Computed values

In$_{2}$MgSr$_{3}$ (No. 123), (110) face, 5.7 Å film by DFT (r2SCAN) => near-Fermi-level density of states (DOS, window half-width ≈ 0.2 eV) 0.933 states/eV per atom
IrMnTiZn, thin (110)-oriented layer, about 8 Å thick, with Zr for the outermost Ti by DFT (r2SCAN) => near-Fermi-level density of states (DOS, window half-width ≈ 0.2 eV) 0.459 states/eV per atom, DOS spin polarization near E$_{F}$ 4.75 %, max. atomic spin moment m$_{s}$ 3.648 Bohr magnetons
CuGa$_{2}$LaPt$_{4}$ (No. 166), (11-20) face, 4.2 Å film by DFT (r2SCAN) (remark: doubtful) => near-Fermi-level density of states (DOS, window half-width ≈ 0.2 eV) 0.472 states/eV per atom
CoGa$_{5}$Rh$_{4}$ (No. 123), (110) face, 4.2 Å film by hybrid DFT (HSE06) => near-Fermi-level density of states (DOS, window half-width ≈ 0.2 eV) 0.382 states/eV per atom, DOS spin polarization near E$_{F}$ 0.97 %, max. atomic spin moment m$_{s}$ 1.787 Bohr magnetons
U2Ir2In (P4/mbm), (100) surface, 11.4 Å film by DFT-PBEsol => near-Fermi-level density of states (DOS, window half-width ≈ 0.2 eV) 2.129 states/eV per atom, DOS spin polarization near E$_{F}$ 58.25 %
Cr$_{3}$W (No. 225) by DFT (r2SCAN) => near-Fermi-level density of states (DOS, window half-width ≈ 0.2 eV) 0.526 states/eV per atom
Hf6ZnSn2, (10-10) film, about 13 Å thick (on the ordered crystal's own axes), with Pb for the outermost Sn by vdW-DF3-opt2 (remark: doubtful: the average over energy may be far from the value at the Fermi level itself, and can even change the other way) => near-Fermi-level density of states (DOS, window half-width ≈ 0.2 eV) 1.067 states/eV per atom
In$_{3}$PdRu$_{2}$Sc$_{3}$ (No. 189), (10-10) face, 6.6 Å film by DFT (r2SCAN) => near-Fermi-level density of states (DOS, window half-width ≈ 0.2 eV) 0.734 states/eV per atom
RhSnY$_{2}$ (No. 11), (010) face, 7.7 Å film by DFT-PBEsol => near-Fermi-level density of states (DOS, window half-width ≈ 0.2 eV) 0.721 states/eV per atom
Ca$_{2}$RuSi$_{2}$ (No. 12) by DFT-PBEsol => near-Fermi-level density of states (DOS, window half-width ≈ 0.2 eV) 0.517 states/eV per atom
LaSb$_{6}$Y$_{5}$ (No. 12), (010) face, 19.6 Å film by hybrid DFT (HSE06) => near-Fermi-level density of states (DOS, window half-width ≈ 0.2 eV) 0.159 states/eV per atom
PdTe$_{4}$Y$_{5}$, thin (110)-oriented layer, about 13 Å thick (on the ordered crystal's own axes), with Se for the outermost Te by hybrid DFT (HSE06) => near-Fermi-level density of states (DOS, window half-width ≈ 0.2 eV) 0.618 states/eV per atom
Cr$_{3}$N (No. 182), (11-20) face, 11.5 Å film by HSE12s => near-Fermi-level density of states (DOS, window half-width ≈ 0.2 eV) 0.494 states/eV per atom
Ti3TaMn2, (101) film, about 11 Å thick (on the ordered crystal's own axes) by DFT (LDA) => near-Fermi-level density of states (DOS, window half-width ≈ 0.2 eV) 1.027 states/eV per atom, DOS spin polarization near E$_{F}$ -7.13 %, max. atomic spin moment m$_{s}$ 2.800 Bohr magnetons
AgIn$_{2}$Sc$_{3}$ (No. 164), (10-10) face, 4.3 Å film by BEEF-vdW => near-Fermi-level density of states (DOS, window half-width ≈ 0.2 eV) 1.315 states/eV per atom
Sb$_{2}$ZnZr$_{6}$ (No. 189), (10-10) face, 13.2 Å film by r2SCAN+SOC => near-Fermi-level density of states (DOS, window half-width ≈ 0.2 eV) 0.930 states/eV per atom